PBEsol ΔSCF on r2SCAN+rVV10 geometries gives an O atom (in Cl3HOTa; bonded to H and Ta; accepting an H bond from O) of the adsorbed product of the step O-TaCl4* + H2O → O-TaCl3(OH)* + HCl (earlier: TaCl5 binds at O-H and loses Cl as HCl) on SiO₂(101) (α-cristobalite, single SiOH: 4.9 nm⁻²) (surface coverage 0.61 nm⁻²) (remark: not checked against measurements; the product may have lower forms) an oxygen 1s core-electron binding energy shift (ΔCEBE) from O bonded to 2 H in gaseous H₂O of -1.66 eV.
HSE06 ΔSCF on r2SCAN geometries gives an O atom (of a hydroxyl; neighbours Ga at 1.98 Å (which has 5 O), In at 2.32 Å (5 O), In at 2.34 Å (5 O); H at 0.986 Å; 0.99 Å from the defect) at interstitial H (charge +1; as a hydroxyl; nearest metals Ga at 2.4 Å, In at 2.7 Å, In at 2.8 Å, Ga at 2.9 Å and Zn at 3.0 Å) in amorphous In-Ga-Zn oxide (In:Ga:Zn = 2:1:1) (remark: a learned potential made the glass; without the cell's charged background, about 0.2 eV higher per unit of positive charge) an O 1s core-level binding energy shift relative to the O average in the defect-free film of 1.43 eV.
LAK ΔSCF on r2SCAN geometries gives an O atom (bonded to 5 Ti at 2.05 to 2.23 Å; 0.1 Å from the defect's centre; in the electrode's outer plane) at an N vacancy (in the electrode's outer plane) in a stack of amorphous HfO₂ film with TiN(001) top and bottom electrodes and 5.2 × 10¹⁴ cm⁻² of extra oxygen (remark: atoms' shifts narrowly missed their lab check; one small model of the interface; the stack has a lower, rebuilt form; atoms move off their sites; the shift's zero is unsure by a few tenths of an eV) an O 1s core-level shift relative to the mean binding energy 3 to 5.5 Å from the metal in defect-free amorphous HfO₂ of 0.79 eV.
r2SCAN ΔSCF predicts that an O atom (neighbours Ga at 1.83 Å (which has 4 O), Ga at 1.90 Å (4 O), Ga at 2.06 Å (5 O); 2.39 Å from the defect) at an O vacancy holding one H (charge +1; as H on metal; the missing O was bonded to 4 Ga; nearest metals Ga at 1.8 Å, Ga at 2.1 Å, Ga at 2.2 Å, Ga at 2.3 Å and Ga at 3.4 Å) in Ga₂O₃ in the amorphous phase (remark: not checked against measurements; a learned potential made the glass; without the cell's charged background, about 0.2 eV higher per unit of positive charge) has an O 1s core-level binding energy shift relative to the O average in the defect-free film of 0.38 eV.
HSE06 ΔSCF on r2SCAN geometries gives an O atom (neighbours Ga at 1.85 Å (which has 5 O), Ga at 1.93 Å (4 O), In at 2.09 Å (6 O); 3.81 Å from the defect) at interstitial H (charge -1; as H on metal; nearest metals In at 1.8 Å, Ga at 1.9 Å, Ga at 3.2 Å, In at 3.3 Å and Ga at 3.7 Å) in amorphous indium gallium oxide with an atomic In:Ga ratio of 1:2 (remark: not checked against measurements; a learned potential made the glass; usually not the lowest form at this charge; without the cell's charged background, about 0.2 eV higher per unit of positive charge) an O 1s core-level binding energy shift relative to the O average in the defect-free film of -0.56 eV.
PBEsol ΔSCF on r2SCAN geometries predicts that Al on Zn's site next to Li on Zn's site in wurtzite ZnO [P63mc] (charge 0, atom: O with 1 Al at 1.76 Å, 2 Zn at 1.99 Å and 1 Li at 2.10 Å, 1.8 Å from the defect) (remark: such values missed their lab check) has an O 1s XPS chemical shift relative to the defect-free host of 0.09 eV.
PBEsol ΔSCF on HSE06 geometries predicts that an O atom (bonded to 1 Al at 1.70 Å and 1 Hf at 1.90 Å with an angle of 147°; 1.5 Å from the defect's centre; 0.4 Å into the amorphous Al2O3 from the interface) at an O vacancy (charge +2; 0.5 Å into the amorphous Al2O3 from the interface) in a stack of bilayer of a-HfO₂ on top of a-Al₂O₃ (remark: atoms' shifts narrowly missed their lab check; one small model of the interface; includes a wider rearrangement of the stack; the band offset between the layers probably has the wrong sign) has an O 1s binding energy shift relative to the average inside the defect-free amorphous HfO₂ of 0.43 eV, an initial-state component of the O 1s binding-energy shift, referenced to the average peak position inside the pristine a-HfO₂ of 0.03 eV and a core-hole screening part of the oxygen 1s XPS peak shift from the mean position inside the defect-free amorphous HfO₂ layer of 0.40 eV.
LAK ΔSCF on r2SCAN geometries gives an O atom (neighbours Ga at 1.86 Å (which has 4 O), Zn at 2.05 Å (5 O), Ga at 2.06 Å (3 O), In at 2.36 Å (5 O); 2.63 Å from the defect) at an O vacancy (charge 0; the missing O was bonded to 2 In, 1 Ga and 1 Zn; nearest metals Ga at 1.5 Å, Zn at 2.2 Å, In at 2.3 Å, In at 2.8 Å and Ga at 3.3 Å) in amorphous InGaZnO4 (cooled at 270 K/ps) (remark: not checked against measurements; a learned potential made the glass) an O 1s core-level binding energy shift relative to the O average in the defect-free film of -0.03 eV.
PBEsol ΔSCF on HSE06 geometries gives an O atom (bonded to 2 Si at 1.61 to 1.62 Å with an angle of 161°; 2.6 Å from the defect's centre; 1.2 Å into the amorphous Si4O5N2 from the interface) at interstitial O (charge 0; 0.9 Å into the Si from the interface) in a stack of Si₄O₅N₂/Si(001) stack (remark: atoms' shifts narrowly missed their lab check; one small model of the interface) an O 1s core-level shift relative to the same atom in the defect-free structure of 0.11 eV, an initial-state term of ΔEB(O 1s) relative to the same atom in the defect-free model of -0.13 eV and an O 1s ΔBE, final-state part (with defect minus without, same atom) of 0.24 eV.
HSE06 ΔSCF on r2SCAN geometries gives Al on La's site in hexagonal La2O3 [P-3m1] (charge 0, atom: O with 5 La at 2.40 to 2.84 Å, 3.6 Å from the defect) (remark: such values missed their lab check) an O 1s binding energy shift with respect to the corresponding site in the pristine bulk of -0.28 eV and an O 1s BE shift referenced to the mean over O sites in the pristine host of -0.55 eV.
PBEsol ΔSCF on r2SCAN+rVV10 geometries gives an O atom (in C5MoO5; bonded to C and Mo) of reacted Mo(CO)6 (split into C5MoO5 (on Al and Ru) and CO (on Al and Ru)) on bare, unpassivated (110) RuAl (surface coverage 1.00 nm⁻²) (remark: not checked against measurements; other products may be lower) an O 1s binding energy plus the adsorbate-free surface's work function, minus the 1s binding energy of O bonded to C in gaseous hexacarbonylmolybdenum of -3.85 eV.
PBEsol ΔSCF on r2SCAN geometries gives an O atom (bonded to 3 Hf at 2.11 to 2.25 Å and 2 Ru at 2.22 to 2.42 Å; 1.9 Å into the amorphous HfO2 from the electrode's outer plane) in a stack of Ru/a-HfO₂/Ru junction with (0001)-oriented electrodes (remark: atoms' shifts narrowly missed their lab check; one small model of the interface; the stack has a lower, rebuilt form; the shift's zero is unsure by a few tenths of an eV) an O 1s binding energy shift relative to the average in amorphous HfO₂ at 3 to 5.5 Å from the metal of 0.58 eV, an initial-state shift of the oxygen 1s binding energy from its average in the amorphous HfO₂ at distances of 3 to 5.5 Å from the metal of 1.29 eV and a final-state screening component of the O 1s XPS shift relative to the mean line 3–5.5 Å into the amorphous HfO₂ from the metal of -0.71 eV.
r2SCAN ΔSCF on r2SCAN+rVV10 geometries gives an O atom (in C9H21O3Ti; bonded to C and Ti) of the adsorbed product of the step O-H* + Ti(OiPr)4 → O-Ti(OiPr)3* + iPrOH on hydroxylated m-HfO₂(1̄11) with terminal and bridging OH coverages of 2.3 and 2.3 nm⁻² (surface coverage 0.76 nm⁻²) (remark: not checked against measurements; the product may have lower forms) a core-level O 1s binding-energy shift (relative to O bonded to C and Ti in gaseous Ti(OiPr)4) of -0.24 eV, an initial-state part of the O 1s shift (relative to O bonded to C and Ti in gaseous Ti(OiPr)4) of 0.78 eV and a final-state (screening) part of the O 1s shift (relative to O bonded to C and Ti in gaseous Ti(OiPr)4) of -1.02 eV.
PBEsol ΔSCF on r2SCAN geometries gives the Cd_Zr defect in monoclinic ZrO₂ [P2₁/c] (charge -2, atom: O with 2 Zr at 1.97 to 2.07 Å and 1 Cd at 2.20 Å, 2.2 Å from the defect) (remark: such values missed their lab check) an O 1s binding energy shift with respect to the corresponding site in the pristine bulk of -0.77 eV and an O 1s BE shift referenced to the mean over O sites in the pristine host of -0.99 eV.
LAK ΔSCF on r2SCAN geometries gives an O atom (of a hydroxyl; neighbours Ga at 1.89 Å (which has 4 O), In at 2.13 Å (5 O); H at 0.977 Å; 0.98 Å from the defect) at interstitial H (charge -1; as a hydroxyl; nearest metals Ga at 2.4 Å, In at 2.6 Å, In at 2.7 Å, Zn at 3.3 Å and In at 3.6 Å) in a-In–Ga–Zn–O with cation ratio In:Ga:Zn = 3:1:2 (remark: a learned potential made the glass; it may ionize in a larger cell; metals trap two of the electrons, and in HSE06 such forms are almost never as stable as charge +1; without the cell's charged background, about 0.2 eV higher per unit of positive charge) an O 1s core-level binding energy shift relative to the O average in the defect-free film of 1.63 eV.
PBEsol ΔSCF on r2SCAN+rVV10 geometries predicts that an O atom (in C2H6AlO3; bonded to C and O; accepting an H bond from O) of the adsorbed product of the step O-AlMe2* + O3 → O-AlMe(CH2-OOOH)* (earlier: AlMe3 monomer binds at O-H and loses Me as CH4) on (0001)-oriented α-Al₂O₃ with its surface hydroxylated to 15.3 bridging OH per nm² (surface coverage 0.73 nm⁻²) (remark: not checked against measurements; the product may have lower forms; less sure, as electrons probably drifted into a level that the hole pulls down) has an O 1s CLS vs. O-bonded O in gas-phase O₃ of -4.26 eV.